{"formula": "the first transition state in the aqueous oxidation of the Si-Si bond of SiH3-SiH3 (a cluster model of silicon) by HO2⁻", "case": "3 further explicit waters, etchant at 1 mol/L, multistep oxidation; at this point: Si-O forms", "xc": "B3LYP-D4/C-PCM", "Si–Si distance to the leaving group [Å]": 2.341, "imaginary frequency magnitude [cm^-1]": 64}
{"formula": "intermediate in the aqueous cleavage of the Si-Si bond of SiH(SiH3)2-SiH3 (a cluster model of silicon) by water (helped by H3PO4)", "case": "3 further explicit waters, etchant at 1 mol/L, associative path; at this point: adduct", "xc": "B3LYP-D4/C-PCM", "Si–Si distance to the leaving group [Å]": 2.515, "new Si–O bond length [Å]": 1.932, "angle between the newly bound group and the leaving group at the reaction center [deg]": 173}
{"formula": "the second transition state in the aqueous oxidation of the Si-Si bond of SiH(GeH3)(SiH3)-SiH3 (a cluster model of SiGe) by HO2⁻", "case": "3 further explicit waters, etchant at 1 mol/L, multistep oxidation; at this point: Si-O forms, Si-Si breaks and O-O breaks", "xc": "B3LYP-D4/C-PCM", "Si–Si distance to the leaving group [Å]": 2.512, "imaginary frequency magnitude [cm^-1]": 332, "length of the partially formed Si-O bond [Å]": 2.638, "angle θ between the incipient bond and the bond to the leaving group (LG) [deg]": 40}
{"formula": "first intermediate in the aqueous cleavage of the Si-Si bond of Si(SiH3)F2-SiH3 (a cluster model of silicon) by HF2⁻", "case": "3 further explicit waters, etchant at 1 mol/L, associative path; at this point: adduct", "xc": "B3LYP-D4/C-PCM", "Si–Si distance to the leaving group [Å]": 2.354}
{"formula": "first transition state in the aqueous oxidation of the Si-Si bond of Si(SiH3)F2-SiH3 (a cluster model of silicon) by H2SO5", "case": "3 further explicit waters, etchant at 1 mol/L, its parts already together, multistep oxidation; at this point: Si-O forms and H transfer", "xc": "B3LYP-D4/C-PCM", "Si–Si distance to the leaving group [Å]": 2.362, "imaginary frequency magnitude [cm^-1]": 311, "length of the partially formed Si-O bond [Å]": 1.992, "angle θ between the incipient bond and the bond to the leaving group (LG) [deg]": 85}
{"formula": "second transition state in the aqueous cleavage of the Si-Si bond of SiH(OSiH3)(SiH3)-SiH3 (a cluster model of silicon's native oxide) by HF2⁻", "case": "3 further explicit waters, etchant at 1 mol/L, associative path; at this point: Si-Si breaks", "xc": "B3LYP-D4/C-PCM", "Si–Si distance to the leaving group [Å]": 3.785, "imaginary frequency magnitude [cm^-1]": 53}
{"formula": "second transition state in the aqueous cleavage of the Si-Si bond of Si(SiH3)(OH)2-SiH3 (a cluster model of silicon) by HF with HCl", "case": "3 further explicit waters, etchant at 1 mol/L, its parts already together, associative path; at this point: Si-Si breaks and 2 H transfers", "xc": "B3LYP-D4/C-PCM", "Si–Si distance to the leaving group [Å]": 3.544, "imaginary frequency magnitude [cm^-1]": 51}
{"formula": "third transition state in the aqueous cleavage of the Si-Si bond of SiH2(OH)-SiH2SiH3 (a cluster model of silicon) by OH⁻", "case": "3 further explicit waters, etchant at 1 mol/L, associative path; at this point: H transfer", "xc": "B3LYP-D4/C-PCM", "Si–Si distance to the leaving group [Å]": 4.053, "imaginary frequency magnitude [cm^-1]": 1143}
{"formula": "the third transition state in the aqueous cleavage of the Si-Si bond of Si(SiH3)F2-SiH3 (a cluster model of silicon) by F⁻ with NH4⁺", "case": "3 further explicit waters, etchant at 1 mol/L, its parts already together, associative path; at this point: 2 H transfers", "xc": "B3LYP-D4/C-PCM", "Si–Si distance to the leaving group [Å]": 5.906, "imaginary frequency magnitude [cm^-1]": 684}
{"formula": "first intermediate in the aqueous cleavage of the Si-Si bond of Si(OH)3-SiH3 (a cluster model of silicon) by F⁻", "case": "2 further explicit waters, etchant at 1 mol/L, associative path; at this point: adduct", "xc": "B3LYP-D4/C-PCM", "Si–Si distance to the leaving group [Å]": 2.354, "new Si–F bond length [Å]": 1.797, "angle between the newly bound group and the leaving group at the reaction center [deg]": 85}
{"formula": "first intermediate in the aqueous cleavage of the Si-Si bond of SiF-Si under the dimer of a nine-atom cage cut from Si(100) and capped with H (a cluster model of silicon) by OH⁻", "case": "3 further explicit waters, etchant at 1 mol/L, associative path; at this point: adduct", "xc": "B3LYP-D4/C-PCM", "Si–Si distance to the leaving group [Å]": 2.471, "new Si–O bond length [Å]": 1.716, "angle between the newly bound group and the leaving group at the reaction center [deg]": 89}
{"formula": "the first transition state in the aqueous cleavage of the Si-Si bond of Si(SiH3)2(OH)-SiH3 (a cluster model of silicon) by HF2⁻", "case": "3 further explicit waters, etchant at 1 mol/L, associative path; at this point: Si-F forms", "xc": "B3LYP-D4/C-PCM", "Si–Si distance to the leaving group [Å]": 2.390, "imaginary frequency magnitude [cm^-1]": 120, "length of the partially formed Si-F bond [Å]": 2.218, "angle θ between the incipient bond and the bond to the leaving group (LG) [deg]": 174}
{"formula": "the second intermediate in the aqueous cleavage of the Si-Si bond of SiH(OH)-SiH2 in the ring SiH(OH)(SiH2)4 (a cluster model of amorphous silicon) by HF", "case": "3 further explicit waters, etchant at 1 mol/L, associative path; at this point: with the bond broken and a new group on the center", "xc": "B3LYP-D4/C-PCM", "Si–Si distance to the leaving group [Å]": 4.317, "new Si–F bond length [Å]": 1.647, "angle between the newly bound group and the leaving group at the reaction center [deg]": 112}
{"formula": "third intermediate in the aqueous cleavage of the Si-Si bond of SiH2F-SiH3 (a cluster model of silicon) by F⁻", "case": "3 further explicit waters, etchant at 1 mol/L, associative path; at this point: with the bond broken and a new group on the center", "xc": "B3LYP-D4/C-PCM", "Si–Si distance to the leaving group [Å]": 5.689, "new Si–O bond length [Å]": 1.942, "angle between the newly bound group and the leaving group at the reaction center [deg]": 41}
{"formula": "second intermediate in the aqueous cleavage of the Si-Si bond of Si(SiH3)(PH2)(OH)-SiH3 (a cluster model of silicon with phosphorus) by OH⁻", "case": "3 further explicit waters, etchant at 1 mol/L, associative path; at this point: with the bond broken and a new group on the center", "xc": "B3LYP-D4/C-PCM", "Si–Si distance to the leaving group [Å]": 4.168}
{"formula": "third intermediate in the aqueous cleavage of the Si-Si bond of SiH2-SiH2 in the ring SiH2(SiH2)3 (a cluster model of amorphous silicon) by F⁻", "case": "3 further explicit waters, etchant at 1 mol/L, associative path; at this point: with the bond broken and a new group on the center", "xc": "B3LYP-D4/C-PCM", "Si–Si distance to the leaving group [Å]": 5.301}
{"formula": "second transition state in the aqueous oxidation of the Si-Si bond of Si(SiH3)2(OH)-SiH3 (a cluster model of silicon) by HO2⁻", "case": "4 further explicit waters, etchant at 1 mol/L, multistep oxidation; at this point: Si-O forms, Si-Si breaks, O-O breaks and H transfer", "xc": "B3LYP-D4/C-PCM", "Si–Si distance to the leaving group [Å]": 2.509, "imaginary frequency magnitude [cm^-1]": 425}
{"formula": "the third transition state in the aqueous cleavage of the Si-Si bond of Si(OSiH3)2(SiH3)-SiH3 (a cluster model of silicon under its native oxide) by HF2⁻", "case": "3 further explicit waters, etchant at 1 mol/L, associative path; at this point: 2 H transfers", "xc": "B3LYP-D4/C-PCM", "Si–Si distance to the leaving group [Å]": 4.093, "imaginary frequency magnitude [cm^-1]": 293}
{"formula": "second transition state in the aqueous cleavage of the Si-Si bond of Si(OSiH3)(SiH3)2-SiH3 (a cluster model of silicon under its native oxide) by HF", "case": "3 further explicit waters, etchant at 1 mol/L, associative path; at this point: Si-Si breaks and 2 H transfers", "xc": "B3LYP-D4/C-PCM", "Si–Si distance to the leaving group [Å]": 3.540, "imaginary frequency magnitude [cm^-1]": 507}
{"formula": "second transition state in the aqueous oxidation of the Si-Si bond of SiH(OH)-Si on an edge of a ten-atom cage cut from silicon and capped with H, as on a (100) face (a cluster model of silicon) by H2O2", "case": "3 further explicit waters, etchant at 1 mol/L, multistep oxidation; at this point: H transfer", "xc": "B3LYP-D4/C-PCM", "Si–Si distance to the leaving group [Å]": 2.357, "imaginary frequency magnitude [cm^-1]": 345}
{"formula": "third transition state in the aqueous cleavage of the Si-Si bond of Si(GeH3)(SiH3)(OH)-SiH3 (a cluster model of SiGe) by OH⁻", "case": "3 further explicit waters, etchant at 1 mol/L, associative path; at this point: H transfer", "xc": "B3LYP-D4/C-PCM", "Si–Si distance to the leaving group [Å]": 4.030, "imaginary frequency magnitude [cm^-1]": 1039}
{"formula": "second transition state in the aqueous oxidation of the Si-Si bond of SiHF2-SiH3 (a cluster model of silicon) by HO2⁻", "case": "3 further explicit waters, etchant at 1 mol/L, multistep oxidation; at this point: Si-O forms and Si-O breaks", "xc": "B3LYP-D4/C-PCM", "Si–Si distance to the leaving group [Å]": 2.356, "imaginary frequency magnitude [cm^-1]": 51}
{"formula": "first transition state in the aqueous cleavage of the Si-Si bond of Si(OH)3-SiH3 (a cluster model of silicon) by water", "case": "6 further explicit waters, in pure water, associative path; at this point: Si-O forms and H transfer", "xc": "B3LYP-D4/C-PCM", "Si–Si distance to the leaving group [Å]": 2.358, "imaginary frequency magnitude [cm^-1]": 383, "length of the partially formed Si-O bond [Å]": 1.883, "angle θ between the incipient bond and the bond to the leaving group (LG) [deg]": 89}
{"formula": "intermediate in the aqueous cleavage of the Si-Si bond of SiH2(OH)-Si(SiH3)2GeH3 (a cluster model of SiGe) by water", "case": "3 further explicit waters, in pure water, direct path with no adduct; at this point: with the bond broken and a new group on the center", "xc": "B3LYP-D4/C-PCM", "Si–Si distance to the leaving group [Å]": 3.973}
{"formula": "first transition state in the aqueous cleavage of the Si-Si bond of Si(SiH3)(OH)2-SiH3 (a cluster model of silicon) by NH2O⁻", "case": "3 further explicit waters, etchant at 1 mol/L, associative path; at this point: Si-O forms", "xc": "B3LYP-D4/C-PCM", "Si–Si distance to the leaving group [Å]": 2.350, "imaginary frequency magnitude [cm^-1]": 67, "length of the partially formed Si-O bond [Å]": 2.444, "angle θ between the incipient bond and the bond to the leaving group (LG) [deg]": 81}
{"formula": "the second transition state in the aqueous cleavage of the Si-Si bond of SiH2(SiH3)-SiH3 (a cluster model of silicon) by water (helped by F⁻)", "case": "3 further explicit waters, etchant at 1 mol/L, direct path with no adduct; at this point: H transfer", "xc": "B3LYP-D4/C-PCM", "Si–Si distance to the leaving group [Å]": 4.153, "imaginary frequency magnitude [cm^-1]": 901}
{"formula": "first intermediate in the aqueous cleavage of the Si-Si bond of SiH2(OH)-SiH3 (a cluster model of silicon) by F⁻", "case": "3 further explicit waters, etchant at 1 mol/L, associative path; at this point: adduct", "xc": "B3LYP-D4/C-PCM", "Si–Si distance to the leaving group [Å]": 2.361, "new Si–F bond length [Å]": 1.885, "angle between the newly bound group and the leaving group at the reaction center [deg]": 85}
{"formula": "the second transition state in the aqueous cleavage of the Si-Si bond of Si(SiH3)2(OH)-SiH3 (a cluster model of silicon) by F⁻", "case": "no further explicit waters, etchant at 1 mol/L, associative path; at this point: Si-Si breaks", "xc": "B3LYP-D4/C-PCM", "Si–Si distance to the leaving group [Å]": 3.730, "imaginary frequency magnitude [cm^-1]": 62}
{"formula": "second transition state in the aqueous oxidation of the Si-Si bond of Si(OH)F2-SiH3 (a cluster model of silicon) by peracetic acid", "case": "3 further explicit waters, etchant at 1 mol/L, multistep oxidation; at this point: Si-O forms, Si-Si breaks and O-O breaks", "xc": "B3LYP-D4/C-PCM", "Si–Si distance to the leaving group [Å]": 2.427, "imaginary frequency magnitude [cm^-1]": 452}
{"formula": "second transition state in the aqueous cleavage of the Si-Si bond of Si(SiH3)2(OH)-SiH3 (a cluster model of silicon) by NH2O⁻", "case": "3 further explicit waters, etchant at 1 mol/L, associative path; at this point: Si-Si breaks", "xc": "B3LYP-D4/C-PCM", "Si–Si distance to the leaving group [Å]": 3.576, "imaginary frequency magnitude [cm^-1]": 48}
{"formula": "the intermediate in the aqueous oxidation of the Si-Si bond of SiH2(SiH3)-SiH3 (a cluster model of silicon) by H2O2 with NH3", "case": "3 further explicit waters, etchant at 1 mol/L, its parts already together, multistep oxidation; at this point: adduct", "xc": "B3LYP-D4/C-PCM", "Si–Si distance to the leaving group [Å]": 2.346, "new Si–O bond length [Å]": 1.995, "angle between the newly bound group and the leaving group at the reaction center [deg]": 92}
{"formula": "intermediate in the aqueous oxidation of the Si-Si bond of SiH2(OH)-SiH2SiH3 (a cluster model of silicon) by HO2⁻", "case": "3 further explicit waters, etchant at 1 mol/L, multistep oxidation; at this point: adduct", "xc": "B3LYP-D4/C-PCM", "Si–Si distance to the leaving group [Å]": 2.370}